Calculations on an ordered monolayer of the sulfonic acid C18H38O3S (R-SO3H → RSO3* + ½ H2, R = octadecyl) on adsorbate-free Cu(111) surface (Γ = 4.55 molecules nm⁻², 1/cell) with optB88-vdW on rev-vdW-DF2 geometries (remark: not checked against measurements; noisy by about 0.05 eV) yield a surface work function prior to functionalisation of 5.07 eV.